Calculated properties

At the transition-state theory on RPBE//r2SCAN+rVV10 level, the reaction O-SiH(NMe2)2* + H2O → O-Si(NMe2)2(OH)* + H2 (co-reactant's ligand exchange; following O-H* + SiH(NMe2)3 → O-SiH(NMe2)2* + HNMe2; the grafted Si is bonded to one O of the surface) on α-cristobalite SiO2(101) with 4.9 single silanols per nm² (1.63 nm² cell) (remark: r2SCAN+rVV10 missed its lab check on barriers; a higher saddle may lie on the way) shows a log10 of the reaction rate per free site (s⁻¹) from the gas phase at 1 Torr and 100 °C of -17.8, a log10 of the reaction rate per free site (s⁻¹) from the gas phase at 1 Torr and 200 °C of -13.8, a log10 of the reaction rate per free site (s⁻¹) from the gas phase at 1 Torr and 300 °C of -11.2, a log10 of the reaction rate per free site (s⁻¹) from the gas phase at 1 Torr and 400 °C of -9.3, a log10 of the rate constant (s⁻¹) for reaction from the adsorbed state at 100 °C of -11.2 and a log10 of the rate constant (s⁻¹) for reaction from the adsorbed state at 200 °C of -6.3.
At the transition-state theory on r2SCAN+rVV10 level, the reaction O-InMe(dmp)* + H2O → O-In(OH)(dmp)* + CH4 (co-reactant's ligand exchange; following O-H* + InMe2(dmp) → O-InMe(dmp)* + CH4; the grafted In is bonded to two OH of the surface; dmp = 3-dimethylaminopropyl) on hydroxylated rutile SnO2(110), with 4.7 terminal OH and 4.7 bridging OH per nm² (1.29 nm² cell) (remark: this method missed its lab check on barriers; a higher saddle may lie on the way; a lower path may exist; sensitive to the slab's thickness) shows a log10 of the reaction rate per free site in s⁻¹ from the gas at 1 Torr and 100 °C of -7.3, a log10 of the reaction rate per free site in s⁻¹ from the gas at 1 Torr and 200 °C of -5.3, a log10 of the reaction rate per free site in s⁻¹ from the gas at 1 Torr and 300 °C of -4.0, a log10 of the reaction rate per free site in s⁻¹ from the gas at 1 Torr and 400 °C of -3.0, a log10 of the rate constant in s⁻¹ from the adsorbed state at 100 °C of -5.7 and a log10 of the rate constant in s⁻¹ from the adsorbed state at 200 °C of -1.8.
According to transition-state theory on RPBE//r2SCAN+rVV10, the etch step (*Ge)3GeBr + HBr(g) → (*Ge)2GeBr2 + *GeH (HBr breaking the Ge-Ge back bond) on Ge(111) surface with each topmost Ge atom bonded to one H atom (computational cell spanning 1.25 nm² in the surface plane) (remark: r2SCAN+rVV10 missed its lab check on barriers) has a log10 of the reaction rate per free site in s⁻¹ from the gas phase at 1 Torr and 25 °C of -34.5, a log10 of the reaction rate per free site in s⁻¹ from the gas phase at 1 Torr and 250 °C of -18.4 and a log10 of the reaction rate per free site in s⁻¹ from the gas phase at 1 Torr and 600 °C of -9.8.
At the transition-state theory on RPBE//r2SCAN+rVV10 level, the etch step (*C)3SiF + F(g) → (*C)2SiF2 + *C• (F• breaking the Si-C back bond, from the Si side) on monolayer-F-covered 4H-SiC(0001), one F per top-layer Si atom (simulation cell with a 0.98 nm² cross-section parallel to the surface) (remark: r2SCAN+rVV10 missed its lab check on barriers; on the hexagonally stacked one of this polytype's two terraces; semilocal DFT tends to lower or remove radicals' barriers) shows a log10 of the reaction rate per free site (s⁻¹) from the gas at 1 Torr and 25 °C of -7.2, a log10 of the reaction rate per free site (s⁻¹) from the gas at 1 Torr and 250 °C of -2.5 and a log10 of the reaction rate per free site (s⁻¹) from the gas at 1 Torr and 600 °C of 0.1.
According to transition-state theory on rev-vdW-DF2//r2SCAN+rVV10, the reaction OH* + MeOH → OMe* + H2O (surface group's replacement) on hydroxylated bixbyite In2O3(111) surface with a bridging OH density of 3.4 nm⁻² (cell cross-section 1.78 nm² parallel to the surface) (remark: not checked against measurements; the barrier may be largely the molecule's release from another site; the products lie above the transition state) has a log10 of the reaction rate per free site in s⁻¹ from the gas at 1 Torr and 400 °C of 4.6, a log10 of the rate constant in s⁻¹ from the adsorbed state at 100 °C of 6.0, a log10 of the rate constant in s⁻¹ from the adsorbed state at 200 °C of 7.4, a log10 of the rate constant in s⁻¹ from the adsorbed state at 300 °C of 8.3 and a log10 of the rate constant in s⁻¹ from the adsorbed state at 400 °C of 9.0.
According to transition-state theory on rev-vdW-DF2//r2SCAN+rVV10, the reaction MeOH → OMe* + H* (dissociative adsorption) on InAs(110) surface without adsorbates (cell cross-section 1.57 nm² parallel to the surface) (remark: r2SCAN+rVV10 missed its lab check on barriers) has a log10 of the reaction rate per free site in s⁻¹ from the gas at 1 Torr and 100 °C of -5.9, a log10 of the reaction rate per free site in s⁻¹ from the gas at 1 Torr and 200 °C of -4.3, a log10 of the reaction rate per free site in s⁻¹ from the gas at 1 Torr and 300 °C of -3.2, a log10 of the reaction rate per free site in s⁻¹ from the gas at 1 Torr and 400 °C of -2.4, a log10 of the rate constant in s⁻¹ from the adsorbed state at 100 °C of -4.7 and a log10 of the rate constant in s⁻¹ from the adsorbed state at 200 °C of -1.1.
At the transition-state theory on HSE06-D3(BJ)//r2SCAN+rVV10 with a CCSD(T) cluster correction level, the reaction GeH3SiH3(g) + H* → SiH3* + GeH4(g) (exchange with a surface group; the molecule's Si atom gives one of its own H atoms to the leaving group, and takes the surface's) at a surface Ge atom next to Si on H-covered Si(001)-2×1 (2.36 nm² cell) (remark: not checked against measurements) shows a log10 of the reaction rate per free site (s⁻¹) from the gas phase at 1 Torr and 400 °C of -10.4, a log10 of the reaction rate per free site (s⁻¹) from the gas phase at 1 Torr and 600 °C of -7.3, a log10 of the reaction rate per free site (s⁻¹) from the gas phase at 1 Torr and 800 °C of -5.4, a log10 of the reaction rate per free site (s⁻¹) from the gas phase at 1 Torr and 1000 °C of -4.0, a log10 of the rate constant (s⁻¹) for reaction from the adsorbed state at 400 °C of -3.0 and a log10 of the rate constant (s⁻¹) for reaction from the adsorbed state at 600 °C of 0.8.
According to transition-state theory on RPBE//r2SCAN+rVV10, the reaction Zn(CH3)2(g) → ZnCH3* + CH3* (dissociative adsorption) at two atoms of one trimer (bare As and bare As) on GaAs (111)B (clean, 2x2 reconstruction) (cell cross-section 1.66 nm² parallel to the surface) (remark: r2SCAN+rVV10 missed its lab check on barriers) has a log10 of the reaction rate per free site in s⁻¹ from the gas at 1 Torr and 400 °C of -11.1, a log10 of the reaction rate per free site in s⁻¹ from the gas at 1 Torr and 550 °C of -8.8 and a log10 of the reaction rate per free site in s⁻¹ from the gas at 1 Torr and 700 °C of -7.1.